First-principles data

formula & case & functional & remark & shortest bond length Ge-Ge [Å] & longest bond length Ge-Ge [Å] & bond length Ge-Ga (to the adsorbate) [Å] \\
\hline
bare Ge(100), with buckled dimers (p(2×2)) & surface Ge atom (bonded to 3 Ge, and to Ga of the adsorbate; 0.2 Å below the adsorbate-free surface's top heavy atom; one of 2 alike) beside reacted GaEt3 (split into C4H10Ga (on Ge) and C2H5 (on Ge)), coverage 0.78 per nm² & r²SCAN+rVV10 & other products may be lower & 2.47 & 2.53 & 2.61 \\